DFT results

Re2SeTe3 (P3m1) by DFT (PBE) -> electronic DOS in a window of about ±0.2 eV centered on the Fermi energy 0.741 states/eV per atom, spin polarisation near the Fermi level 33.01 %
B1 LaP by MS2 (remark: doubtful) -> electronic DOS in a window of about ±0.2 eV centered on the Fermi energy 0.049 states/eV per atom
Au2 In1 Sb3 (Imm2) by DFT (PBEsol) -> electronic DOS in a window of about ±0.2 eV centered on the Fermi energy 0.458 states/eV per atom
Cd3 Pb2 Pt3 (Pmm2) by rSCAN (remark: doubtful) -> electronic DOS in a window of about ±0.2 eV centered on the Fermi energy 0.336 states/eV per atom